Simulation summary

When the complex formed by boron replacing gallium and a gallium interstitial in hexagonal gallium nitride (lowest formation energy configuration for each q) is calculated with HSE06 (remark: a charge isn't stable at this strain; not checked against measurements), the transition level above the valence band top at +2% biaxial strain in the (001) plane (+1/0) is 3.004 eV.
When B on Si's site next to Hf on Si's site in β-Si3N4 (P63/m) (in its lowest form at each charge) is calculated with HSE06 (remark: the supercell may bias an open shell's anisotropy; it may have changed its form; not checked against measurements), the transition level above the valence band top at +2% biaxial strain in the (001) plane (0/-1) is 0.848 eV.